Calculated properties

At the r2SCAN+rVV10//rev-vdW-DF2 level, the reaction Ru(cymene)(chd)* → Ru(cymene)* + chd* on Ru(0001) precovered with 5.0 H per nm² (1.59 nm² cell, chd: 1,3-cyclohexadiene, cymene: p-cymene) (remark: the same calculation in rev-vdW-DF2 missed its lab check on clean surfaces' barriers; the search may have missed a lower arrangement of the layer; the path may rise further; only an estimate, as no saddle converged) shows an energy barrier for the surface reaction from the adsorbed initial state of 1.21 eV.